1. wurtzite AlN (space group P63mc), Co on Al's site, charge -1, spin 3/2, about C3v symmetry, nucleus: Al with 4 N at 1.86 to 1.90 Å, 3.07 Å from the atom with the most spin, mean of 3 alike: PBEsol on HSE06 geometries (remark: the isotropic part lacks core polarization) isotropic ²⁷Al HFCC 1.37 MHz, ²⁷Al dipolar hyperfine coupling b (A$_{∥}$ = a$_{iso}$ + 2b) 0.62 MHz
2. Ga3AlP4 (space group P-43m), interstitial Ni, an ordered alloy: r2SCAN meta-GGA (remark: a lower state may be missing) no. of unpaired e⁻ (charge +1) 1, no. of unpaired e⁻ (charge 0) 0.0, Ni site-projected magnetic moment inside the PAW augmentation sphere, defect charge +1 0.61 μ_B
3. non-crystalline In–Ga–Zn oxide with [In]:[Ga]:[Zn] = 3:2:1, Ga atom (bonded to 4 O; to 6 O without the defect; 2.57 Å from the defect) at an O vacancy holding one H (charge +1; as H on metal; the missing O was bonded to 1 In, 2 Ga and 1 Zn; nearest metals Ga at 1.9 Å, In at 2.4 Å, Zn at 2.5 Å, Ga at 2.6 Å and Ga at 3.5 Å): HSE06 on r2SCAN geometries (remark: such values missed their lab check; a learned potential made the glass) ⁷¹Ga quadrupolar coupling constant C_Q -20.9 MHz
4. second intermediate in the aqueous cleavage of the Si-N bond of Si(OSiH3)3-NHSiH3 (a cluster model of silicon oxynitride) by water (helped by NH3), 3 further explicit waters, etchant at 1 mol/L, associative path; at this point: adduct: B3LYP-D4/C-PCM internuclear distance of the scissile Si–N bond to the leaving group 1.736 Å
5. H-terminated Si(100)-(2×1) (one H per dimer atom), etch step (*Si)2(*SiH)Si• + CCl4(g) → (*Si)2(*SiH)SiCl + CCl3(g) (the dangling bond taking Cl from CCl4), cell area 1.18 nm²: HSE06-D3(BJ)//r2SCAN+rVV10 (remark: not checked against measurements) pre-reaction adsorption energy (negative = favorable) -0.46 eV, net energy change from isolated reactants to isolated products -1.41 eV, relative energy of the adsorbed product state (separated reactants = 0) -1.67 eV, desorption energy of the gas-phase product 0.26 eV
6. interstitial hydrogen in amorphous indium titanium oxide (In:Ti = 5:1): r2SCAN meta-GGA (remark: a learned potential made the glass; the activation energy is too high, to judge by measurements on In-Ga-Zn oxides) SD across samples of the long-range migration barrier (from the deepest site), charge +1 0.12 eV
7. non-crystalline In–Ga–Zn oxide with [In]:[Ga]:[Zn] = 1:3:6, O atom (bonded to 2 Ga and 1 Zn at 1.84 to 1.97 Å), quenched sample no. 7, free of defects: HSE06 on r2SCAN geometries (remark: such values missed their lab check; a learned potential made the glass) oxygen-17 quadrupolar coupling C_Q 5.51 MHz
8. non-crystalline In–Ga–Zn oxide with [In]:[Ga]:[Zn] = 1:1:2, Zn atom (bonded to 4 O at 1.89 to 2.06 Å), quenched sample no. 8, free of defects: HSE06 on r2SCAN geometries (remark: such values missed their lab check; a learned potential made the glass) ⁶⁷Zn NMR quadrupolar coupling parameter C_Q 27.1 MHz
9. Ga vacancy-H complex in the near-interface region of Al$_{2}$O$_{3}$ on As-terminated (001) In$_{0.5}$Ga$_{0.5}$As, in the In$_{0.5}$Ga$_{0.5}$As, 5.4 Å away from interface 1 with Al$_{2}$O$_{3}$, top (001) face, arsenic termination: TASK (remark: one site in one model; shallow levels aren't counted; includes a wider rearrangement of the stack) most stable defect charge state with the Fermi energy at the valence-band maximum of In$_{0.5}$Ga$_{0.5}$As 1 e, charge state with the lowest formation energy for E$_{F}$ at the CBM of In$_{0.5}$Ga$_{0.5}$As -2 e
10. the reaction SiH3Cl* → SiH2Cl* + H* on Si-terminated CoSi2(111) precovered with 3.4 acac per nm², 1.49 nm² cell, acac: acetylacetonate: optB88-vdW//rev-vdW-DF2 (remark: the same calculation in rev-vdW-DF2 missed its lab check on clean surfaces' barriers; the layer has a lower arrangement that the search missed; a lower path, on which other bonds change too, may exist; a lower path may have been missed; DFT didn't follow the whole path) reaction barrier measured from the adsorbed reactant 1.37 eV, TS energy vs. gas-phase reactant 1.05 eV
11. diffusion of the pair of substitutional Ti and a vacancy on Si sites along the (211) twin boundary in C11b WSi2: r2SCAN meta-GGA (remark: not checked against measurements) point-defect segregation energy from bulk WSi$_{2}$ (negative if exothermic) -1.92 eV
12. the reaction NH3* → NH2* + H* on Ir(211) precovered with 1.6 acac per nm², 1.82 nm² cell, acac: acetylacetonate: harmonic transition-state theory on RPBE//rev-vdW-DF2 (remark: the layer has a lower arrangement that the search missed; counts from the reactant's rearranged layer; the search may have missed a lower arrangement of the layer; any barrier to entering the layer is left out) log10(reaction probability per collision from the gas) at 300 °C, site blocking by the layer ignored -4.8
13. hexagonal GaN, interstitial silver atom, charge +2, spin 1/2, about Cs symmetry, nucleus: N with 3 Ga at 1.90 to 2.01 Å and 1 Ag at 2.07 Å, with the most spin: DD-PBE0 on HSE06 geometries ¹⁴N isotropic hyperfine coupling constant 23.4 MHz, dipolar hyperfine coupling T of ¹⁴N (A∥ = A$_{iso}$ + 2T) 28.7 MHz, quadrupolar coupling constant C$_{Q}$ for nitrogen-14 3.85 MHz, ∫(ρ↑ − ρ↓) dV over the atom's Voronoi cell 0.589 electrons
14. HF/β-Si$_{3}$N$_{4}$(0001) (reconstructed, initially bare, HF coverage 9.3 nm⁻²), 1.50 nm² supercell: r2SCAN+rVV10 (remark: a rebuilt layer, which a real surface needn't reach) shift of the vacuum level from the unmodified surface, relative to the potential deep in the slab -0.93 eV
15. cubic Nb (space group No. 229), cadmium diffusion via vacancies, substitutional on the Nb site, paired with V_Nb: r2SCAN meta-GGA (remark: this method missed its lab check on differences between solutes) intrinsic diffusion activation energy (equilibrium vacancies) 3.27 eV, extrinsic diffusion activation energy (fixed vacancy concentration) 0.49 eV
16. amorphous Ga-Zn oxide (Ga:Zn = 2:1), O atom (bonded to 2 Ga and 2 Zn; 3.68 Å from the defect) at an O vacancy with one H 2.5 Å away (charge -1; as H on metal; the missing O was bonded to 2 Ga and 2 Zn; the metals nearest to the vacant site are Zn at 1.6 Å, Ga at 2.1 Å, Ga at 2.2 Å, Zn at 2.4 Å and Ga at 3.6 Å): r2SCAN meta-GGA (remark: not checked against measurements; a learned potential made the glass; metals trap two of the electrons; without the cell's charged background, about 0.2 eV higher per unit of positive charge; with the core hole its sign may differ) initial-state chemical shift of the O 1s binding energy from its mean in the defect-free film -0.02 eV, O 1s BE shift (initial state only, same atom, defective minus pristine) -0.08 eV